Crystal  Symmetry  Theory  Remark  Calculated band gap [eV]
Mg2Pt4Si3  Cmce  HSE06 hybrid DFT  -  0.00
Br2ClIn  C2  HSE06 hybrid DFT  -  3.86
Li3PPt2  I41/amd  r2SCAN meta-GGA  -  0.00
NiO6PoSr2  C2/m  r2SCAN+U  -  0.79
Tl3PmDy2S6  C2/m  HSE06 hybrid DFT  4f levels left out  2.17
C12H19Cl2N3OPd  P-1  HSE06 hybrid DFT  -  4.16
As2RaRu2  I4/mmm  r2SCAN meta-GGA  -  0.00
F8RbRe  P4/nmm  HSE06 hybrid DFT  -  3.67